Calculated properties

r2SCAN+U run on monoclinic Mg2FeTa2O8 (space group No. 15) finished: closest Ta–O contact distance = 1.83 angstrom, closest Mg–O contact distance = 1.98 angstrom, closest Fe–O contact distance = 2.04 angstrom
r2SCAN+rVV10 run on monoclinic La6AsTe5 (space group No. 12) finished: ωp = 3.44 eV, RMS Fermi velocity = 5.21 ×10⁵ m/s, resistivity–mean free path product (ρλ) = 22.5 ×10⁻¹⁶ Ω m², minimum plasma frequency = 3.18 eV, max. plasma freq. = 3.62 eV, ρ0λ along the best axis = 20.7 ×10⁻¹⁶ Ω m²